{"formula": "LiF2H", "sg": "R-3m", "case": "+2% equibiaxial strain in (0001)", "xc": "SCAN", "volume [Å³/atom]": 8.4}
{"formula": "GaIn3Te2Se2", "sg": "P3m1", "case": "+2.4% equibiaxial strain in (0001)", "xc": "LDA", "theoretical band gap [eV]": 0.26}
{"formula": "MnNa3O3", "sg": "P2_1/c", "xc": "PBE+U", "lattice constant a [Å]": 6.072, "lattice constant b [Å]": 10.95, "lattice constant c [Å]": 6.020, "β of the conventional cell [°]": 92.60}
{"formula": "MoTaS4", "sg": "P-6m2", "case": "-1.5% equibiaxial strain in (0001)", "xc": "PBE", "density of states within about 0.2 eV of the Fermi level [states/eV per atom]": 0.386}